Computed values

face-centered cubic antimony was studied in DFT (PBEsol), where its density of states N(E) averaged over approximately EF ± 0.2 eV equals 0.693 states/eV per atom and its Fermi velocity averaged over the Fermi surface equals 13.96 10⁵ m/s.
Within DFT (PBEsol), D022 TaPd3 is found to have a lowest zone-center optical phonon frequency (negative if imaginary) of 127.8 cm-1.